Calculated properties

We ran DFT (PBE) on a sheet of HfSeTe (P-3m1) (4 layers) and found that its electron work function is 4.74 eV.